compound & space group & system & theory & density of states N(E) averaged over approximately E_F ± 0.2 eV [states/eV per atom] & spin polarization near the Fermi level [%] & highest spin magnetic moment among all atomic sites [Bohr magnetons] \\
\hline
FeInO3 & P63/mmc & +3.6% shear strain between [0001] and [11-20] & SCAN & 0.258 & 40.55 & 4.023 \\